1. aqueous-phase [TaO(C$_{2}$H$_{3}$O$_{2}$)$_{2}$(OH)$_{2}$(H$_{2}$O)]−, distorted octahedral, singlet, ligand bound by 2 carboxyl O; ligand, in any protonation state: acetate: ωB97M-V/SMD//B3LYP-D4 with no outer waters lowest Wiberg bond order from Ta to the ligand's carboxyl O 0.30, highest Wiberg bond order from Ta to the ligand's carboxyl O 0.48, Wiberg bond order from Ta to oxo 1.70, lowest Wiberg bond order from Ta to hydroxide 0.83, highest Wiberg bond order from Ta to hydroxide 0.84, Wiberg bond order from Ta to water 0.38